First-principles data

Compound	Symmetry	Functional	Remark	Result
Ce₂Cl₂MnN₂	I4/mmm	MACE-MPA-0 (machine-learned potential)	-	elastic stiffness coefficient c<sub>44</sub> 22.31 GPa; Poisson's ratio (Voigt–Reuss–Hill average) 0.261; longitudinal sound velocity v<sub>l</sub> (polycrystalline) 4.297 km s⁻¹; transverse elastic wave velocity in the polycrystal 2.444 km s⁻¹; Debye temperature from elastic wave velocities 312.8 K
SrCaZrTiO6	P4/n	WC	doubtful: it includes the strain energy of another functional's geometry	formation enthalpy -3.43 eV/atom